Simulation summary

## ordered Na0.5Li0.5AlTe2 [I-4]
r²SCAN+rVV10 results
electron effective mass m*: 0.51 m_e